Simulation summary

formula; system; method; remark; core-level Al 2p3/2 binding-energy shift (relative to the substrate's own line) [eV]
pristine α-Al2O3(0001); "surface Al atom (bonded to 3 O, and to C of the adsorbate; 0.3 Å above the adsorbate-free surface's top heavy atom) beside intact adsorbed benzene, surface coverage 0.73 nm⁻²"; PBEsol ΔSCF on r2SCAN+rVV10 geometries; -; -0.03
bare RuAl(110); "surface Al atom (bonded to 6 Ru and 3 Al, and to F and C of the adsorbate; 0.1 Å above the adsorbate-free surface's top heavy atom) beside reacted CF (split into C (on Al and Ru) and F (on Al and Ru)), coverage 1.00 per nm²"; RPBE ΔSCF on r2SCAN+rVV10 geometries; "its lab check passed, but had no case like this; other products may be lower"; 1.12
clean NiAl(110) slab; "surface Al atom (bonded to 6 Ni and 2 Al, and to O of the adsorbate; 0.2 Å above the adsorbate-free surface's top heavy atom) beside intact adsorbed iPrOH, surface coverage 1.08 nm⁻²"; RPBE ΔSCF on r2SCAN+rVV10 geometries; its lab check passed, but had no case like this; 0.41
AlN(0001), with three F for every four top Al atoms; "surface Al atom (bonded to F and 3 N; 1.7 Å below the adsorbate-free surface's top heavy atom; one of 4 alike) beside reacted SiCl4 (split into Cl3Si (on F) and Cl (on Al)), coverage 1.00 per nm²"; HSE06 ΔSCF on r2SCAN+rVV10 geometries; "its lab check passed, but had no case like this; the slab has an unscreened polarization field; the slab's own field lowers the top's lines by roughly 0.55 eV against the substrate's; other products may be lower"; -0.33